Computed values

crystal  symmetry  case  theory  result
HfSSe  P3m1  -  PET-OMat-S+D3(BJ) (machine-learned potential)  V/N 23 Å³ per atom
HgSe  -  (110) film, about 9 Å thick  HSE06  E_vac − E_CBM 4.5 eV
Sr (strontium)  Im-3m  (110)-oriented surface, 16.5 Å film  PBEsol  mean NN distance 3.984 Å; separation of the film's two opposite outermost atomic planes 12.99 Å; shortest nearest-neighbor distance 3.971 Å
Al3GaP2As2  Pm  -  LDA  mixing energy relative to Al2PAs and Ga2PAs in the Pmn21 structure -0.361 meV per atom
Co2Ni3  Immm  (001)-oriented surface, 12.2 Å film  PBEsol  DOS within ~0.2 eV of EF 1.246 states/eV per atom; spin polarization around the Fermi energy -76.07 %; maximum site-projected spin moment 1.871 μB
Cd2Zn3S3Se2  R3m  -  PBEsol  direction-averaged hole mass mh (harmonic mean) 0.290 m0; Hill-averaged shear modulus GH 22.99 GPa; Young's modulus E in the Hill approximation 61.71 GPa; elastic stiffness c11 95.63 GPa; elastic stiffness c12 51.28 GPa
ordered Ga0.25Al0.75  Cmmm  Ge_Al center (next to 8 Al and 4 Ga), 1 in 24  PBEsol  ΔE_sub 0.3 eV
Hg7Se2Te5  Cm  -  LDA  formation enthalpy -0.1 eV/atom
Sc3PbC  P4/mmm  N_C center, under -1.5% of biaxial strain in the (001) plane (on the ordered crystal's own axes), 25% N  PBE  DOS within ~0.4 eV of EF 0.523 states/eV per atom
BiSb3SeTe5  Cm  neutral Sb_i center, 30-atom cell, from the pure elements  PET-OMat-S+D3(BJ) (machine-learned potential)  formation enthalpy 1.6 eV
GeO2 (germanium dioxide)  -  (001)-oriented film, about 7 Å thick, with W for the outermost Ge  PBEsol  calculated electronic band gap 0.0 eV
Ga4Al3As7  R3m  -  r²SCAN  a 4.011 Å; cell length c 68.75 Å
KBi2  Fd-3m  Ag_Bi center, 1 in 16  PET-OMAD-S (machine-learned potential)  ΔE_sub 0.5 eV
Ti4MoN5  C2/m  neutral Ti vacancy (site 1 of 2), 30-atom cell, from the pure elements  PBEsol  formation enthalpy 3.3 eV
CuAgCr2Ti2S8  Imm2  -  BLYP  net spin moment 0.4 μB/atom
γ-tellurium dioxide  -  (010)-oriented surface, 7.7 Å film  SevenNet-0+D3(BJ) (machine-learned potential)  surface energy 0.5 J m⁻²